{"compound": "FeAl", "space_group": "Pm-3m", "system": "Mo substituting for Fe, 1 in 16", "method": "r2SCAN", "remark": "doubtful: it includes the strain energy of another functional's geometry", "substitution energy [eV]": -0.80}
{"compound": "monoclinic Pb2SnSe3", "space_group": "P2/m", "system": "I_Se defect (site 3 of 4), site fraction 1/12", "method": "r2SCAN", "remark": "doubtful", "substitution energy [eV]": 0.72}
{"compound": "niobium oxide dibromide", "system": "In_Nb defect in a sheet, site fraction 1/8", "method": "PBEsol", "substitution energy [eV]": 2.56}
{"compound": "ZrIr2Ni", "space_group": "P4/mmm", "system": "Co substituting for Ni, 1 in 8", "method": "HSE06", "remark": "doubtful: it includes the strain energy of another functional's geometry", "substitution energy [eV]": 0.60}